| compound | space group | case | measured | theory | remark | result |
|---|---|---|---|---|---|---|
| ordered CdSe0.875Te0.125 | P1, triclinic | neutral V_Cd (site 7 of 8), pure-element reservoirs, 32-atom supercell | - | PET-OMat-S (machine-learned potential) | - | formation enthalpy 3.0 eV |
| (10-10) CrHf2N3 surface | P-3m1, trigonal | 8.2 Å thick film | - | GGA-PBE | - | net magnetic moment μ 0.2 μ_B/atom |
| ordered Si0.25Ge0.75 | Cm, monoclinic | - | - | PW91 | doubtful: it includes the strain energy of another functional's geometry | enthalpy of mixing ΔH_mix with respect to pure C2/m silicon and C2/m germanium 7.531 meV/atom |
| K4ZnCSe | R3m | (11-20) surface, 13.8 Å film | - | GGA-PBE | doubtful | average DOS within approximately ±0.2 eV of the Fermi level 0.221 states/eV per atom |
| Pb2TeS | P4/mmm | (110) surface, 12.6 Å film | - | LDA | - | E_vac − E_CBM 4.1 eV |
| (11-20) In3AsSb2 surface | P3m1, trigonal | 9.0 Å thick film | - | GGA-PBE | - | VBM depth below vacuum 4.7 eV |
| In6Ga4P6Sb3As | Pm | - | - | rSCAN | doubtful: it includes the strain energy of another functional's geometry | E_mix (ref. In3Ga2P3As2 and In3Ga2P3Sb2, both Cm) -2.790 meV/atom |
| CaCl2-type TiO2 | Pnnm, orthorhombic | ε_biaxial = -1.5%, strain plane (100) | unstrained TiO2 (phase not stated): band gap = 3.01 eV | GGA-PBE | - | calculated largest spacing between adjacent energy levels near the Fermi level 1.948 eV; calculated occupied-unoccupied gap 1.948 eV |
| Sb2SSeTe | R3m | - | - | PBE+D3(BJ) | - | lattice parameter a 4.058 Å; c 28.21 Å; volumetric mass density 5.971 g/cm3; average distance from each atom to its closest neighbor 2.856 Å; average interlayer distance d 9.402 Å |
| Na6S2O8FCl | Fm-3m, cubic | Ca_Na, on 1 of 12 sublattice sites | - | GGA-PBEsol | doubtful | total magnetic moment per cell 0.220 μ_B; maximum local spin moment 0.003 μ_B |
| AuNiPdSn | P3m1 | (11-20) surface, 6.0 Å film | - | GGA-PBEsol | doubtful | average DOS within approximately ±0.2 eV of the Fermi level 0.751 states/eV per atom |
| HfSe2 | - | neutral V_Se in a sheet, biaxially strained in plane by +1%, supercell of 36 atoms, hafnium-rich | - | MACE-MPA-0 (machine-learned potential) | - | formation enthalpy 0.6 eV |
| TiO | - | (10-11) film, about 7 Å thick, with Se for the outermost O | - | r²SCAN | - | work function 4.5 eV |
| ordered In0.8Ga0.2As | Imm2, orthorhombic | - | - | PET-MAD-S 1.6+D3(BJ) (machine-learned potential) | - | atomic volume 27 A^3/atom |
| CaSi | - | film with its surfaces parallel to the (001) planes, roughly 8 Å in thickness, outermost Ca sites occupied by Y | - | GGA-PBE | - | calculated band gap 0.0 eV |
| Ga8Se7S | Cm | sheet, 1 layer | - | PBE+D3(BJ) | - | calculated lowest direct bandgap 2.172 eV |
| Li2TaNbO6 | Amm2 | (010) surface, 13.1 Å film | - | HSE06@PBE | - | VBM depth below vacuum 8.9 eV |
| MoW3S4Se4 | Pmm2, orthorhombic | Sb_Se (site 1 of 2), on 1 of 8 sublattice sites | - | rev-vdW-DF2 | doubtful: the moment doesn't fit the electron count, so bands are partly filled on this k-mesh | total magnetic moment per cell 0.745 μ_B; maximum local spin moment 0.077 μ_B |
| Zn2CdO3 | Imm2, orthorhombic | In_Zn, on 1 of 10 sublattice sites | - | MACE-MPA-0 (machine-learned potential) | - | ΔE_sub 0.0 eV |
| VHfO4 | Cmmm, orthorhombic | - | - | GGA-PBE | - | average DOS within approximately ±0.4 eV of the Fermi level 0.413 states/eV per atom; spin polarization P close to the Fermi level 98.13 %; maximum local spin moment 1.028 μ_B |
| Pt6Si2Ge | P-6, hexagonal | - | - | PET-OMAD-S (machine-learned potential) | - | Debye temperature ΘD from the average sound velocity 231.6 K |
| C14 HfAl2 | P63/mmc | (10-10) surface, 4.5 Å film | - | GGA-PBEsol | - | work function 3.9 eV |
| Hf2ZrC3 | P-3m1 | (10-10) surface, 11.3 Å film | - | GGA-PBEsol | - | work function 3.9 eV |
| AlGa2NP2 | Imm2, orthorhombic | - | - | PET-OMat-S (machine-learned potential) | - | G_VRH 60.55 GPa; polycrystalline Young's modulus (Hill) 150.4 GPa; polycrystalline Poisson's ratio ν (Hill average) 0.242; hardness (Vickers, empirical estimate) 9.144 GPa; polycrystalline longitudinal elastic wave velocity vl 6.738 km s⁻¹; transverse sound velocity vt of the polycrystalline aggregate 3.931 km s⁻¹ |